DFT-HSE06 run on Ti2Pt2NiCuAl2 (P-4m2), -2% uniaxial strain along [001] finished: D(E) averaged from about 0.2 eV below to about 0.2 eV above EF = 0.388 states/eV per atom, E(ε) − E(0) = 0.836 meV/atom, σ (uniaxial, tension positive) = -0.614 GPa
DFT-PBEsol run on orthorhombic AgSn₂Te₃ (Immm), [010] axis strained uniaxially by +2% finished: lowest Γ-point phonon frequency excluding acoustic modes (imaginary reported as negative) = 13.20 cm^-1
DFT (LDA) run on tetragonal niobium digermanide (I4/mmm) finished: lowest Γ-point phonon frequency excluding acoustic modes (imaginary reported as negative) = 165.3 cm^-1
r2SCAN+rVV10 run on monoclinic H₄S₃SeSr₂ (Cm), [001] axis strained uniaxially by -1% finished: theoretical lowest direct band-gap energy E_dir = 3.783 eV
MACE-MPA-0+D3(BJ) (machine-learned potential) run on AuNCO (Cmcm) finished: lowest Γ-point phonon frequency excluding acoustic modes (imaginary reported as negative) = 43.88 cm^-1
DFT (LDA) run on cubic AgAlScZn (F4̄3m) finished: lowest Γ-point phonon frequency excluding acoustic modes (imaginary reported as negative) = 123.0 cm^-1
DFT-r2SCAN run on cubic CCo₃Sc (Pm3̄m) finished: ν_VRH = 0.305, longitudinal wave velocity of the polycrystalline aggregate = 7.165 km/s, S-wave velocity of the polycrystalline material = 3.795 km/s, θD from elastic constants = 571.1 K
PET-OMAD-S (machine-learned potential) run on Li2TeS3 (Cc) finished: compression modulus = 33 GPa
DFT-HSE06 run on Ti3InB4 (Pmmm), on the lattice of Sc3InB4 finished: D(E) averaged from about 0.2 eV below to about 0.2 eV above EF = 0.271 states/eV per atom
r2SCAN+D3(BJ) run on rhombohedral Be₃HgS₃Se (R3m) finished: E_form = -0.86 eV atom⁻¹
DFT-PBEsol run on B7NSb6 (R3) finished: direction-averaged hole mass mh (harmonic mean) = 0.535 m_e, polycrystalline shear modulus in the Voigt-Reuss-Hill approximation = 94.29 GPa, modulus of elasticity (Hill average) = 224.0 GPa, C11 = 254.0 GPa, C12 = 55.55 GPa
DFT (LDA) run on HgSnBi2 (I-42d) finished: D(E) averaged from about 0.2 eV below to about 0.2 eV above EF = 0.189 states/eV per atom